Calculated properties

## wurtzite Si₀.₅Ge₀.₅ (P6₃mc), +1.2% uniaxial strain along [11-20]
LDA results
wavenumber of the lowest-lying optical phonon at the Brillouin zone centre (negative if imaginary): 71.43 cm⁻¹

## tetragonal MoO₂Se (P4/mmm)
PET-OMat-S (machine-learned potential) results
wavenumber of the lowest-lying optical phonon at the Brillouin zone centre (negative if imaginary): -222.0 cm⁻¹

## trigonal AlGa₂Sb₃ (P3m1), +2% biaxial strain in the (10-10) plane
PET-MAD-S 1.6 (machine-learned potential) results
wavenumber of the lowest-lying optical phonon at the Brillouin zone centre (negative if imaginary): 30.78 cm⁻¹

## cubic Laves phase CaRh₂, at 5 GPa
PET-OMat-S (machine-learned potential) results
wavenumber of the lowest-lying optical phonon at the Brillouin zone centre (negative if imaginary): 79.00 cm⁻¹

## CdZnS2 (P-4m2), at 4.5 GPa
PBEsol results
wavenumber of the lowest-lying optical phonon at the Brillouin zone centre (negative if imaginary): 57.06 cm⁻¹
mean clamped-ion dielectric constant: 6.224
directionally averaged long-wavelength refractive index: 2.495

## MoS2, sheet, +3% uniaxial strain along a shortest lattice vector, other dimensions held
PW91 results
wavenumber of the lowest-lying optical phonon at the Brillouin zone centre (negative if imaginary): 267.5 cm⁻¹

## Pb2ZrTiO6 (Amm2)
MACE-MPA-0 (machine-learned potential) results
remark: doubtful: it relaxed to a cell whose proportions differ from the given one's by over 8%
wavenumber of the lowest-lying optical phonon at the Brillouin zone centre (negative if imaginary): 36.83 cm⁻¹

## Cd2SSe (P4/mmm)
PBEsol results
wavenumber of the lowest-lying optical phonon at the Brillouin zone centre (negative if imaginary): 50.58 cm⁻¹